Simulation summary

crystal, system, functional, remark, result
hydroxylated α-cristobalite SiO₂(101) with 4.9 single silanols per nm², "etch step (*O)3Si(OH) + COF2(g) → (*O)3SiF + COF(OH)(g) (COF2 replacing OH), surface area of 1.63 nm² per cell", transition-state theory on r2SCAN+rVV10, this method missed its lab check on barriers, "log10 of the rate of crossing the barrier in s⁻¹ (from the gas at 1 Torr, per free site, 25 °C) -12.1; log10 of the rate of crossing the barrier in s⁻¹ (from the gas at 1 Torr, per free site, 250 °C) -7.0; log10 of the rate of crossing the barrier in s⁻¹ (from the gas at 1 Torr, per free site, 600 °C) -4.1; log10 of the rate constant of crossing the barrier in s⁻¹ (from the adsorbed state, 25 °C) -7.8; log10 of the rate constant of crossing the barrier in s⁻¹ (from the adsorbed state, 250 °C) 0.1; log10 of the rate constant of crossing the barrier in s⁻¹ (from the adsorbed state, 600 °C) 4.3"
F/Si(100)-(2×1) with F-Si-Si-F dimers, "etch step (*Si)2(*SiF)Si• + CH3Cl(g) → (*Si)2(*SiF)SiCl + CH3(g) (the dangling bond taking Cl from CH3Cl), simulation cell of 1.18 nm²", transition-state theory on HSE06-D3(BJ)//r2SCAN+rVV10 with a CCSD(T) cluster correction, this method missed its lab check on barriers; semilocal DFT tends to lower or remove radicals' barriers, "log10 of the rate of crossing the barrier in s⁻¹ (from the gas at 1 Torr, per free site, 25 °C) -0.6; log10 of the rate of crossing the barrier in s⁻¹ (from the gas at 1 Torr, per free site, 250 °C) 1.2; log10 of the rate of crossing the barrier in s⁻¹ (from the gas at 1 Torr, per free site, 600 °C) 2.4; log10 of the rate constant of crossing the barrier in s⁻¹ (from the adsorbed state, 25 °C) 4.2; log10 of the rate constant of crossing the barrier in s⁻¹ (from the adsorbed state, 250 °C) 7.9; log10 of the rate constant of crossing the barrier in s⁻¹ (from the adsorbed state, 600 °C) 10.0"
clean Si-terminated Ge(001)-(2×1), "reaction GeH4(g) → GeH3* + H* (dissociative adsorption) at the two atoms of one dimer (bare Si and bare Si), A = 2.56 nm² per surface cell", transition-state theory on r2SCAN+rVV10, this method missed its lab check on barriers, "log10 of the rate of crossing the barrier in s⁻¹ (from the gas at 1 Torr, per free site, 300 °C) 3.6; log10 of the rate of crossing the barrier in s⁻¹ (from the gas at 1 Torr, per free site, 400 °C) 3.5; log10 of the rate of crossing the barrier in s⁻¹ (from the gas at 1 Torr, per free site, 500 °C) 3.5; log10 of the rate constant of crossing the barrier in s⁻¹ (from the adsorbed state, 300 °C) 9.6; log10 of the rate constant of crossing the barrier in s⁻¹ (from the adsorbed state, 400 °C) 9.9; log10 of the rate constant of crossing the barrier in s⁻¹ (from the adsorbed state, 500 °C) 10.2"